Simulation summary

With DFT (LDA), we obtain for Mo2Pt2Se5Te3 (P3m1, No. 156) (remark: doubtful: the average over energy may be far from the value at the Fermi level itself, and can even change the other way) a density of electronic states g(E) within roughly 0.4 eV on either side of the Fermi level of 0.609 states/eV per atom.

With r2SCAN+SOC, we obtain for TaTi2Mo13 (P4/mmm, No. 123) (remark: doubtful) a density of electronic states g(E) within roughly 0.4 eV on either side of the Fermi level of 0.560 states/eV per atom.

With AM05, we obtain for CsUTiTe5 (Pmma, No. 51) (+2.4% (001) biaxial strain) a density of electronic states g(E) within roughly 0.4 eV on either side of the Fermi level of 1.008 states/eV per atom, a spin polarisation of the electronic states near the Fermi level of 63.20 % and a largest local magnetic moment (spin contribution) of 1.810 Bohr magnetons.

With GAM, we obtain for FeNi9Zn2 (P4/mmm, No. 123) (-2% (001) biaxial strain) a density of electronic states g(E) within roughly 0.4 eV on either side of the Fermi level of 0.998 states/eV per atom, a spin polarisation of the electronic states near the Fermi level of -56.22 % and a largest local magnetic moment (spin contribution) of 2.979 Bohr magnetons.

With N12, we obtain for MnFe6Ge6 (P6/mmm, No. 191) (+2% strain applied along the [11-20] axis) a density of electronic states g(E) within roughly 0.4 eV on either side of the Fermi level of 0.876 states/eV per atom, a spin polarisation of the electronic states near the Fermi level of -43.88 % and a largest local magnetic moment (spin contribution) of 3.532 Bohr magnetons.

With HISS, we obtain for V6Cr5In (Immm, No. 71) (remark: doubtful: the average over energy may be far from the value at the Fermi level itself, and can even change the other way) a density of electronic states g(E) within roughly 0.4 eV on either side of the Fermi level of 0.556 states/eV per atom.

Calculations on Pt2Ni3TiAl6 (Amm2, No. 38) (+1.5% strain applied along the [100] axis) with rMS-RPBEl (remark: doubtful: the average over energy may be far from the value at the Fermi level itself, and can even change the other way) yield a density of electronic states g(E) within roughly 0.4 eV on either side of the Fermi level of 0.452 states/eV per atom.

With DFT-r2SCAN, we obtain for NbW2MoS8 (Pmm2, No. 25) (under +1.2% shear between [001] and [100]) a density of electronic states g(E) within roughly 0.4 eV on either side of the Fermi level of 0.264 states/eV per atom.

With WC, we obtain for FeAg3F7 (Cmmm, No. 65) (under +1.8% shear between [100] and [001]) a density of electronic states g(E) within roughly 0.4 eV on either side of the Fermi level of 0.527 states/eV per atom, a spin polarisation of the electronic states near the Fermi level of 36.07 % and a largest local magnetic moment (spin contribution) of 3.971 Bohr magnetons.

With DFT (LDA), we obtain for Re3WTe2S2Se4 (Pm, No. 6) a density of electronic states g(E) within roughly 0.4 eV on either side of the Fermi level of 0.386 states/eV per atom.

With SOGGA, we obtain for La2PdAuAg4 (P1) (P1 order with 67% unlike pairs) a density of electronic states g(E) within roughly 0.4 eV on either side of the Fermi level of 0.397 states/eV per atom.

Calculations on Fe2Pt3Pd7 (C2/m, No. 12) (under +3.6% shear between [010] and [100]) with HSE12s yield a density of electronic states g(E) within roughly 0.4 eV on either side of the Fermi level of 0.471 states/eV per atom, a spin polarisation of the electronic states near the Fermi level of -51.44 %, a largest local magnetic moment (spin contribution) of 3.992 Bohr magnetons, a strain energy Es of 4.644 meV per atom and a tangential stress of 2.784 GPa.

Calculations on Mo3InO9 (P6mm, No. 183) (+1.2% strain applied along the [0001] axis) with vdW-DF-cx yield a density of electronic states g(E) within roughly 0.4 eV on either side of the Fermi level of 0.327 states/eV per atom, a spin polarisation of the electronic states near the Fermi level of 8.07 % and a largest local magnetic moment (spin contribution) of 0.119 Bohr magnetons.

Calculations on NbMnAl (P63/mmc) (spins ferromagnetic) with DFT-HSE06 yield a density of electronic states g(E) within roughly 0.4 eV on either side of the Fermi level of 0.440 states/eV per atom, a spin polarisation of the electronic states near the Fermi level of 18.66 % and a largest local magnetic moment (spin contribution) of 4.004 Bohr magnetons.

Calculations on W2Pt2AlCu (P2_1/m, No. 11) (-3% (001) biaxial strain) with mBEEF yield a density of electronic states g(E) within roughly 0.4 eV on either side of the Fermi level of 0.445 states/eV per atom.

Calculations on BaMg2LaFe (P4/mmm, No. 123) (atomic ordering with P4/mmm symmetry) with DFT-r2SCAN yield a density of electronic states g(E) within roughly 0.4 eV on either side of the Fermi level of 0.818 states/eV per atom.

Calculations on CoPtNi2Si4 (Amm2, No. 38) (Amm2 atomic arrangement with 60% mixed pairs) with DFT-HSE06 yield a density of electronic states g(E) within roughly 0.4 eV on either side of the Fermi level of 0.218 states/eV per atom.

With optB88-vdW, we obtain for La2BiTe (Cmme, No. 67) a density of electronic states g(E) within roughly 0.4 eV on either side of the Fermi level of 0.565 states/eV per atom.

Calculations on MnCo2Pd9 (P4/mmm, No. 123) (in the unit cell of MnCo2Ni9) with HSE03 yield a density of electronic states g(E) within roughly 0.4 eV on either side of the Fermi level of 0.433 states/eV per atom, a spin polarisation of the electronic states near the Fermi level of -37.37 % and a largest local magnetic moment (spin contribution) of 4.050 Bohr magnetons.

With v2-sregTM, we obtain for CmPd3 (Pm-3m, No. 221) a density of electronic states g(E) within roughly 0.4 eV on either side of the Fermi level of 0.528 states/eV per atom and a largest local magnetic moment (spin contribution) of 6.684 Bohr magnetons.

With DFT-PBEsol, we obtain for HfTaNb2Ni4Si8 (I4mm, No. 107) (ferromagnetic (110) planes stacked antiferromagnetically) a density of electronic states g(E) within roughly 0.4 eV on either side of the Fermi level of 0.582 states/eV per atom, a spin polarisation of the electronic states near the Fermi level of -1.53 %, a largest local magnetic moment (spin contribution) of 0.078 Bohr magnetons and a relative energy E_rel (FM-initialized state taken as zero) of 0.00 meV per Ni atom.

With vdW-DF-C09, we obtain for Pt10CdIn (Cmmm) (+1.6% biaxial strain in the (001) plane) a density of electronic states g(E) within roughly 0.4 eV on either side of the Fermi level of 0.875 states/eV per atom.

With DFT-PBEsol, we obtain for W4BC (P2/c, No. 13) (-1.5% (100) biaxial strain) a density of electronic states g(E) within roughly 0.4 eV on either side of the Fermi level of 0.434 states/eV per atom, a strain energy Es of 9.350 meV per atom and an average of the two in-plane principal stresses (tension taken as positive) of -7.727 GPa.

Calculations on MoPd5Te (P4/mmm, No. 123) (in the unit cell of CrPd5Te) with DFT-r2SCAN yield a density of electronic states g(E) within roughly 0.4 eV on either side of the Fermi level of 1.004 states/eV per atom.

With HSE12, we obtain for NiIr2Cu21 (P2/m, No. 10) a density of electronic states g(E) within roughly 0.4 eV on either side of the Fermi level of 0.299 states/eV per atom.

With rev-vdW-DF2, we obtain for WSe2 (Pa-3) (at 8 GPa) a density of electronic states g(E) within roughly 0.4 eV on either side of the Fermi level of 1.094 states/eV per atom and an enthalpy difference with respect to the P-6m2 structure of 536.9 meV per atom.

With WC, we obtain for VAu (P4/mmm, No. 123) a density of electronic states g(E) within roughly 0.4 eV on either side of the Fermi level of 1.216 states/eV per atom and a largest local magnetic moment (spin contribution) of 1.130 Bohr magnetons.

Calculations on Cd6SSeTe4 (P-3m1, No. 164) with DFT-r2SCAN yield a density of electronic states g(E) within roughly 0.4 eV on either side of the Fermi level of 0.278 states/eV per atom.

With DFT-r2SCAN, we obtain for Zr3TaC2 (Pm) a density of electronic states g(E) within roughly 0.4 eV on either side of the Fermi level of 0.660 states/eV per atom.

With DFT-r2SCAN, we obtain for Y3P2Bi (P-3m1, No. 164) (in the unit cell of Y3As2Bi) a density of electronic states g(E) within roughly 0.4 eV on either side of the Fermi level of 0.194 states/eV per atom.

With r2SCAN+D3(BJ), we obtain for AgSb2Br12 (P-1, No. 2) a density of electronic states g(E) within roughly 0.4 eV on either side of the Fermi level of 0.423 states/eV per atom.

With AM05, we obtain for MoCoPt2 (Pmm2) (spins 90° spiral) a density of electronic states g(E) within roughly 0.4 eV on either side of the Fermi level of 1.058 states/eV per atom, a largest local magnetic moment (spin contribution) of 1.586 Bohr magnetons and an energy referenced to the solution from a parallel initial spin alignment of 18.32 meV per Co atom.